Simulation summary

r2SCAN+rVV10 gives the reaction O-H* + SiMe3(NMe2) → O-SiMe3* + HNMe2 (first ligand exchange) on dried amorphous SiO2, with strained, exposed Si and 1.4 free OH per nm² (1.45 nm² cell) (remark: one patch of a glass that a learned potential made) a transition-state Bader charge of the reacting O atom of -1.61 e, a transition-state Bader charge of the reacting H atom of 0.47 e, a transition-state Bader charge of the reacting Si atom of 2.98 e and a transition-state Bader charge of the reacting N atom of -1.32 e.